Calculated properties

formula  symmetry  case  theory  remark  result
cubic Ta  Im-3m  Ga in solid solution  PBEsol on r²SCAN geometries  the same calculation in r2SCAN missed its lab check on differences between solutes  activation energy for vacancy-mediated diffusion at equilibrium, referenced to the most stable site 3.72 eV
baddeleyite (ZrO2)  -  Ta-for-Zr substitution paired with a Sc-for-Zr substitution (Ta_Zr–Sc_Zr), lowest-energy configuration for each charge state  r2SCAN  not checked against measurements  lowest eigenvalue of the elastic dipole tensor in charge state 0 (positive for lattice expansion) -8.4 eV; middle principal value of the elastic dipole tensor P_ij at q = 0 (positive = expands the crystal) -5.9 eV; maximum eigenvalue of the elastic dipole tensor P_ij for q = 0 (positive = expansive) -4.2 eV
tetragonal (P42/nmc) phase of Hf0.5Zr0.5O2 with cation-site La on 6.25% of cation sites and anion-site H on 3.12% of anion sites  -  zero stress, one Hf15Zr15La2O62H2 special quasirandom structure (SQS)  r²SCAN+rVV10  -  effective coordination number of La 7.7; mean bond length of lanthanum atoms 2.399 Å; effective coordination number of Hf 6.3; mean bond length of hafnium atoms 2.125 Å; effective coordination number of Zr 6.8; mean bond length of zirconium atoms 2.155 Å
V_Si near the Si3N4/Si(001) interface  -  3.8 Å into the Si from interface 1, at a site bonded to 4 Si  HISS  one site in one model; the defect moves or rebonds away from this site; includes a wider rearrangement of the stack; the carrier is trapped on other atoms nearby; not converged with the cell's size; the same calculation in HSE06 missed its lab check  ε(+2/0) − E_VBM, Si 0.16 eV